First-principles data

HSE run on Bi2WO6 (space group #29), chromium on the tungsten site finished: transition level ε(0/−1) measured from the VBM = 1.52 eV, transition level ε(0/−1) measured down from the CBM = 1.83 eV, transition level ε(−1/−2) measured from the VBM = 1.61 eV, transition level ε(−1/−2) measured down from the CBM = 1.74 eV, transition level ε(−2/−3) measured from the VBM = 1.65 eV, transition level ε(−2/−3) measured down from the CBM = 1.70 eV
r²SCAN run on zircon (ZrSiO4), lanthanum–phosphorus complex (La_Zr–P_Si) finished: transition level ε(+1/0) measured from the VBM = -0.13 eV, transition level ε(0/−2) measured from the VBM = 4.98 eV
HSE run on InGaZnO4 (space group #10), tin–vacancy complex (Sn_Ga–V_In), ordered alloy phase (remark: Sn_Ga–v_In(+2) can rearrange into a lower defect; the host may rearrange around Sn_Ga–v_In(+2); a lower state of Sn_Ga–v_In(+2) may be missing; the host may rearrange around Sn_Ga–v_In(+1); Sn_Ga–v_In can rearrange into a lower defect) finished: transition level ε(+2/+1) measured from the VBM = 0.58 eV, transition level ε(+2/+1) measured down from the CBM = 2.40 eV
r2SCAN with HSE06 band edges run on Ga2SiS (space group I-42d), N on S's site finished: transition level ε(0/−1) measured from the VBM = 0.04 eV, transition level ε(0/−1) measured down from the CBM = 2.07 eV